amorphous SiO2 surface bearing 4.1 OH groups per nm², reaction O-H* + Hf(MeCp)2Me(OMe) → O-Hf(MeCp)2(OMe)* + CH4 (Hf(MeCp)2Me(OMe) = methoxo(methyl)bis(methylcyclopentadienyl)hafnium) at a full inhibitor layer of butylphosphonic acid (bound by BuPO3H2 + OH* → PC4H10O3* + H2O; 3.4 per nm²), 1.45 nm² cell, gas at 10 Pa | transition-state theory on optB88-vdW//r2SCAN+rVV10 (remark: not checked against measurements; from a constrained structure, not a true saddle; one patch of a glass that a learned potential made; the slab has a lower form; with estimated vibrations) | log k (base 10, k in s⁻¹) for the surface reaction from the adsorbed state at 250 °C -32.6
RhSi (Pnma), H trapped at a vacancy of Si, H next to 3 Rh | r2SCAN+rVV10 on rescaled r2SCAN geometries (remark: not checked against measurements) | E_b of interstitial H to the vacancy (no ZPE, E_b > 0 for attraction) 1.19 eV | vacancy trap binding energy for the hydrogen interstitial (attraction positive, r2SCAN ZPVE included) 1.19 eV
a 3-atom Ir cluster on Si(111), with one CH3 on each top Si atom | r2SCAN+rVV10 (remark: this method missed its lab check; reactions weren't searched for, so a lower one may exist) | ΔE (surface-bond-breaking vs lowest-energy intact configuration) -1.32 eV
beta-gallium sesquioxide (C2/m), Cr at the Ga position (Cr_Ga), charge +1, spin 1, on the Ga site with 6 O at a mean 2.00 Å, about Cs symmetry, nucleus: Ga with 6 O at 1.93 to 2.10 Å, 3.06 Å from the atom with the most spin, mean of 2 alike | HSE06 (remark: the isotropic part lacks core polarization) | ⁶⁹Ga principal hyperfine coupling constant (smallest in magnitude) 31.1 MHz | ⁶⁹Ga A-tensor eigenvalue of intermediate magnitude 31.2 MHz | ⁶⁹Ga principal hyperfine coupling constant (largest in magnitude) 35.4 MHz
amorphous 3:1:1 indium-gallium-zinc oxide, O atom (bonded to 2 In and 1 Zn; 3.85 Å from the defect) at an O vacancy (charge +2; the missing O was bonded to 2 In and 2 Zn; nearest metals In at 2.0 Å, Zn at 2.3 Å, Zn at 2.3 Å, In at 3.0 Å and Zn at 3.4 Å) | HSE06 on r2SCAN geometries (remark: such values missed their lab check; a learned potential made the glass; includes a lasting rearrangement of the glass) | ¹⁷O quadrupolar coupling constant C_Q 2.69 MHz
gaseous TaH2Cl2⁺, singlet, cation of: dichlorodihydridotantalum | ωB97X-D3(BJ) | Ta partial atomic charge (Hirshfeld) 0.91 e | Hirshfeld partial charge on each hydrogen atom -0.05 e | Hirshfeld partial charge on each chlorine atom 0.09 e
H2Se adsorbed at the bare (110) facet of NiAl, coverage 1.08 per nm², intact | r2SCAN+rVV10 (remark: this method missed its lab check; at best metastable, as a reacted form is lower in r2SCAN+rVV10) | E_ad (negative values indicate attraction to the surface) -0.50 eV
pristine (0001) facet of α-phase Al2O3, C atom (bonded to 2 H, N and C; one of 4 alike) of intact adsorbed SiH2(NEt2)2, coverage 0.73 per nm² | PBEsol ΔSCF on r2SCAN+rVV10 geometries (remark: not checked against measurements; partly dissociated, with a bond stretched by over 18%) | core-level C 1s binding-energy shift (relative to C bonded to 2 H, N and C in gaseous SiH2(NEt2)2) -0.59 eV
cobalt disilicide (Fm-3m), freestanding 1.24 nm (100) film, 9 atomic layers, both faces Si-terminated, with 7.1 F atoms/nm² adsorbed in an ordered layer on the top face, 300 K, current along [011] | PBEsol on rescaled r2SCAN geometries (remark: not checked against measurements) | ballistic conductance per unit width at E − E_F = -0.2 eV 12.8 G₀/nm | ballistic conductance per unit width at E − E_F = -0.1 eV 12.5 G₀/nm | ballistic conductance per unit width at E − E_F = +0.1 eV 12.4 G₀/nm | ballistic conductance per unit width at E − E_F = +0.2 eV 10.8 G₀/nm
orthorhombic Hf0.5Zr0.5O2 sandwiched between two TiN(111) electrodes with 5.6 extra O/nm², Ti atom (bonded to 1 H at 1.74 Å and 5 N at 2.14 to 2.20 Å; bonded to the added H; 2.3 Å into the electrode from the electrode's outer plane that the polarization points towards) at interstitial H (2.6 Å into the electrode from the electrode's outer plane that the polarization points towards) in a stack | r2SCAN ΔSCF (remark: atoms' shifts narrowly missed their lab check; one small model of the interface; the oxide has a head-to-head domain wall) | Ti 2p3/2 core-level binding energy referenced to E_F and calibrated against one experimental peak 455.04 eV | Ti 2p core-level shift relative to the mean binding energy inside the defect-free electrode -0.12 eV
ordered Hf0.5Zr0.5O2 (Pc), Co at the Hf position (Co_Hf), net spin 3 μB at charge -2 and 2 μB at charge -3 | HISS (remark: a lower electronic state was found; such values missed their lab check) | lattice relaxation energy in charge state -2, starting from the relaxed structure of charge state -3 1.28 eV | Huang–Rhys factor for lattice relaxation after the charge-state change -3 → -2, evaluated in charge state -2 41 | energy of the effective phonon mode at charge -2, 1D configuration coordinate for the -2/-3 transition 27 meV | lattice relaxation energy in charge state -3, starting from the relaxed structure of charge state -2 1.04 eV | Huang–Rhys factor for lattice relaxation after the charge-state change -2 → -3, evaluated in charge state -3 39 | energy of the effective phonon mode at charge -3, 1D configuration coordinate for the -2/-3 transition 22 meV
amorphous GaZnO_x (Ga/Zn = 1/2), O atom (bonded to 2 Ga and 1 Zn; to 2 Ga and 2 Zn without the defect; 2.81 Å from the defect) at an O vacancy holding two H (charge 0; as two H on metals; the missing O was bonded to 1 Ga and 3 Zn; nearest metals Zn at 1.6 Å, Ga at 1.9 Å, Zn at 1.9 Å, Zn at 3.0 Å and Zn at 3.2 Å) | r2SCAN (remark: such values missed their lab check; a learned potential made the glass) | ¹⁷O quadrupolar coupling constant C_Q 4.79 MHz | quadrupolar asymmetry 0.35
fluorinated rutile SnO2(110) slab with 9.3 surface F per nm², reaction Sn* + F* + H2(g) → SnH* + HF(g) at a top Sn atom (originally bonded to 5 O and 1 F), 1.29 nm² cell | ωB97M-V//r2SCAN+rVV10 (remark: not checked against measurements; a state may be metastable; sensitive to the slab's thickness) | ΔE_rxn for the ligand-uptake step 0.33 eV
the reaction CH3F* → CH3* + F* on Rh(211) | RPBE//rev-vdW-DF2 (remark: not checked against measurements) | reaction energy E_rxn, non-interacting separate adsorbates -0.95 eV
(100) face of β-ZrF4, reaction Zr(HCOO)4* → Zr vacancy + Zr(HCOO)4(g) at a top Zr atom (originally bonded to 6 F), 1.54 nm² cell | RPBE//r2SCAN+rVV10 (remark: not checked against measurements; a state may be metastable) | energy required for desorption of the etch product -0.11 eV
gaseous AlMe2(GeH3), name: (germyl)dimethylaluminium | ωB97M-V without VV10//ωB97X-D3(BJ) (remark: not checked against measurements) | α_iso (static, electronic) 13.6 Å³
the gas-phase dissociation SiH2MeCl⁺ → SiH2Me + Cl⁺ | ωB97M-V//ωB97X-D3(BJ) (remark: not checked against measurements) | dissociation energy (T = 0 K) 7.40 eV
amorphous In2O3, O atom (bonded to 4 In; 3.05 Å from the defect) at interstitial H (charge -1; as H on metal; nearest metals In at 1.9 Å, In at 2.0 Å, In at 2.9 Å, In at 3.1 Å and In at 3.1 Å) | LAK on r2SCAN geometries (remark: such values missed their lab check; a learned potential made the glass; usually not the lowest form at this charge) | ¹⁷O quadrupolar coupling constant C_Q 2.44 MHz
amorphous 2:3:1 indium-gallium-zinc oxide, O atom (bonded to 2 In, 1 Ga and 1 Zn at 1.95 to 2.26 Å), defect-free, quenched sample 2 | LAK on r2SCAN geometries (remark: such values missed their lab check; a learned potential made the glass) | ¹⁷O quadrupolar coupling constant C_Q 2.35 MHz
gas-phase dissociation SiF2(OiPr) → SiF2 + OiPr | CCSD(T)//ωB97X-D3(BJ) (remark: not checked against measurements) | bond dissociation energy at 0 K 2.97 eV
gas-phase dissociative ionization e⁻ + Ni(acac) → Ni + acac⁺ (rearranged) + 2 e⁻, acac: acetylacetonato | r2SCAN-D4//ωB97X-D3(BJ) (remark: not checked against measurements; an electronic state is unsure) | thermochemical reaction threshold ΔE(0 K) 12.54 eV
clean Mo(110) surface, reaction Ru(EtCp)(NC4H4) → Ru(EtCp)* + NC4H4* (Ru(EtCp)(NC4H4) = (ethylcyclopentadienyl)(pyrrolyl)ruthenium), 1.12 nm² cell, gas at 10 Pa | transition-state theory on r2SCAN+rVV10 (remark: this method missed its lab check on sticking probabilities; a higher saddle may lie on the way; the adsorbed molecule has a nearly broken bond) | base-10 logarithm of the Arrhenius A factor for reaction from the adsorbed precursor state in s⁻¹ at 250 °C 12.1 | log k (base 10, k in s⁻¹) for the surface reaction from the adsorbed state at 250 °C 9.4
carbon (Fd-3m), Si at a substitutional site (Si_C), neutral, 1e20 defects/cm³ | PBEsol (partly with r2SCAN force constants) + T-matrix and Boltzmann transport (remark: the same calculation in r2SCAN missed its lab check) | mean rate of pure mass-difference scattering of phonons by defects at 4 THz 0.088 ns⁻¹ | mean rate of pure mass-difference scattering of phonons by defects at 6 THz 0.52 ns⁻¹ | mean rate of pure mass-difference scattering of phonons by defects at 8 THz 2.1 ns⁻¹ | mean rate of pure mass-difference scattering of phonons by defects at 12 THz 26 ns⁻¹ | mean rate of pure mass-difference scattering of phonons by defects at 16 THz 98 ns⁻¹ | mean rate of pure mass-difference scattering of phonons by defects at 24 THz 56 ns⁻¹
amorphous 3:1:2 indium-gallium-zinc oxide, Zn atom (bonded to 4 O at 1.88 to 2.10 Å), defect-free, quenched sample 6 | LAK on r2SCAN geometries (remark: such values missed their lab check; a learned potential made the glass) | electric quadrupole interaction constant C_Q(⁶⁷Zn) -21.2 MHz
amorphous In-Ga-Zn oxide (In:Ga:Zn = 1:2:1), Ga atom (bonded to 4 O at 1.79 to 1.90 Å), defect-free, quenched sample 3 | r2SCAN (remark: such values missed their lab check; a learned potential made the glass; the sign means little, as η is near 1) | quadrupole interaction constant C_Q of the ⁷¹Ga nucleus -29.9 MHz | quadrupolar asymmetry 0.92
Mo3Al (Pm-3n), freestanding [111]-oriented nanowire, 0.42 nm in diameter,, 8 atoms per repeat, as Al2Mo6 | RPBE on rescaled r2SCAN geometries (remark: partly reconstructed from the ideal cut; functionals differ widely on its moments; its moments gain little, and may vanish with more k-points) | density of states at the Fermi level 0.482 states/(eV atom)
iridium (Fm-3m), freestanding [111]-oriented nanowire, 1.22 nm in diameter,, 55 atoms per repeat | r2SCAN | average change in bond distances from the unrelaxed bulk cut to the optimized geometry -1.5 % | largest center-to-center distance between atoms across the nanowire 11.0 Å
the reaction CHOH* → CH* + OH* on Si-terminated IrSi(011) (axes b < a < c) | rev-vdW-DF2 (remark: not checked against measurements) | reaction energy E_rxn, non-interacting separate adsorbates -0.74 eV
gaseous CH2ClCH2Cl, name: 1,2-dichloroethane | binary-encounter-Bethe (BEB) theory on Hartree-Fock orbitals with an ωB97M-V threshold (remark: not checked against measurements) | total electron impact ionisation cross-section at 100 eV 10.7 Å² | total electron impact ionisation cross-section at 200 eV 8.44 Å² | total electron impact ionisation cross-section at 500 eV 4.89 Å² | total electron impact ionisation cross-section at 1000 eV 2.95 Å²
splitting of Ge(OH)3-OH at its Ge-O bond by HF with water as the solvent, 3 further explicit waters, etchant at 1 mol/L, associative path | LC-ωPBE-D3(BJ)/SMD//B3LYP-D4 (remark: this method missed its lab check; in ωB97M-V/SMD it lies below a neighboring minimum, so is no barrier from that side) | Gibbs free energy of the second transition state (H transfer) relative to the separated reactants at 25 °C 15.5 kJ mol⁻¹
gas-phase reaction Ge(dmamp)2 → Ge(dmamp) + dmamp, dmamp: 1-dimethylamino-2-methyl-2-propoxo | PBE0-D3(BJ) (remark: not checked against measurements) | BDE_298 370.6 kJ mol⁻¹ | ΔrS(298 K, 1 bar) 228 J/(mol K)
a shorted capacitor of wurtzite Al0.67Sc0.33N (0001) between Pt(111) electrodes, 12 cation planes thick, ordered alloy with zigzag chains of the rarer cation, fcc Pt strained to fit the film, abrupt single-domain model | LDA on r2SCAN+rVV10 geometries (remark: the same calculation in HSE06 missed its lab check) | electron Schottky barrier height with polarization pointing away from the interface 1.51 eV | conduction-band offset from the electrode Fermi level (P toward the interface) 1.80 eV | φ_Bp at the interface where P points from the electrode into the film 1.28 eV | hole Schottky barrier height with polarization pointing toward the interface 0.99 eV